We ran r2SCAN on Pd on Mg's site in MgO in Fm-3m and found that its minimum Pd–O interatomic distance in charge state +2 is 2.03 Å, its displacement of Pd from the lattice site in charge state +2 is 0.01 Å, its minimum Pd–O interatomic distance in charge state -1 is 2.24 Å and its displacement of Pd from the lattice site in charge state -1 is 0.00 Å.

When a substitutional palladium impurity at the hafnium site in t-HfO2 is calculated with HSE06 (remark: this charge state isn't settled), the minimum Pd–O interatomic distance in charge state -1 is 1.95 Å, the displacement of Pd from the lattice site in charge state -1 is 0.33 Å, the minimum Pd–O interatomic distance in charge state -2 is 1.94 Å, the displacement of Pd from the lattice site in charge state -2 is 1.00 Å, the minimum Pd–O interatomic distance in charge state -3 is 2.08 Å and the displacement of Pd from the lattice site in charge state -3 is 0.92 Å.

We ran DD-RSH-CAM on palladium in an interstitial position in tetragonal ZrO2 and found that its minimum Pd–O interatomic distance in charge state +4 is 1.95 Å, its minimum Pd–O interatomic distance in charge state +2 is 1.96 Å, its minimum Pd–O interatomic distance in charge state +1 is 2.14 Å and its minimum Pd–O interatomic distance in charge state 0 is 2.25 Å.

When Pd on Al's site in α-Al2O3 in R-3c is calculated with DD-RSH-CAM, the minimum Pd–O interatomic distance in charge state -2 is 2.06 Å, the displacement of Pd from the lattice site in charge state -2 is 0.28 Å, the minimum Pd–O interatomic distance in charge state -3 is 2.09 Å and the displacement of Pd from the lattice site in charge state -3 is 0.85 Å.

When Pd on Zn's site in wurtzite ZnO in P63mc is calculated with HSE06, the minimum Pd–O interatomic distance in charge state +1 is 2.04 Å, the displacement of Pd from the lattice site in charge state +1 is 0.03 Å, the minimum Pd–O interatomic distance in charge state 0 is 2.12 Å, the displacement of Pd from the lattice site in charge state 0 is 0.22 Å, the minimum Pd–O interatomic distance in charge state -1 is 2.06 Å and the displacement of Pd from the lattice site in charge state -1 is 0.68 Å.

We ran r2SCAN+rVV10 on a substitutional palladium impurity at the tin site in α-SnO in P4/nmm and found that its minimum Pd–O interatomic distance in charge state -2 is 2.33 Å and its displacement of Pd from the lattice site in charge state -2 is 1.48 Å.